1. monoclinic Sr2Mg2ZnAu3In4 (space group Cm): SevenNet-l3i5 (machine-learned potential) energy of formation -0.5 eV/atom
2. orthorhombic Hg2MgO3 (space group Cmc21): r2SCAN shear modulus (Hill average) 10.88 GPa, Young's modulus (Hill average) 31.55 GPa, Poisson's ratio (Hill average) 0.450, longitudinal speed of sound in a polycrystal 3.752 km/s, transverse speed of sound in a polycrystal 1.135 km/s, elastic Debye temperature 154.4 K